Simulation summary

Calculations on Ge$_{2}$Sb$_{2}$Te$_{5}$(0001)/tetragonal BaTiO$_{3}$(110) with r2SCAN+rVV10 yield a work of separation of 0.322 J/m², a shortest distance across of 2.81 Å and an interface dipole of 0.0528 eV.

With r2SCAN with hybrid band edges, we obtain for the a-ErYO$_{3}$/GaN insulator-semiconductor interface (remark: a learned potential made the glass; this method failed a lab check: barrier for electrons; 4f levels left out) an electron barrier of 1.25 eV.

Calculations on CuGaO$_{2}$(11$\bar{2}$0)/TcP$_{3}$(100) with r2SCAN+rVV10 yield a work of separation of 1.46 J/m², a shortest distance across of 2.21 Å and an interface dipole of -0.150 eV.

With r2SCAN+rVV10, we obtain for ScCl$_{3}$(0001)/WSe$_{2}$(0001) a work of separation of 0.212 J/m², a shortest distance across of 3.58 Å and an interface dipole of -0.0288 eV.

With r2SCAN+rVV10 with HSE06 band edges, we obtain for I-4 BAsO4(100) on P-4m2 InGaP2(112) [zincblende (110)] a valence offset (film less substrate) of -5.02 eV and a conduction offset (film less substrate) of -0.0539 eV.

With r2SCAN+rVV10 with HSE06 band edges, we obtain for a WTeSe/SnS heterobilayer an electron barrier from the lower sheet into the upper of -0.890 eV.

With r2SCAN+rVV10, we obtain for FeF$_{2}$(101)/CaAl$_{4}$O$_{7}$(100) a work of separation of 1.31 J/m², a shortest distance across of 1.81 Å and an interface dipole of 1.36 eV.

Calculations on the Al(111)–MgO(110) interface with r2SCAN+rVV10 with HSE06 band edges yield an electron barrier of 2.19 eV.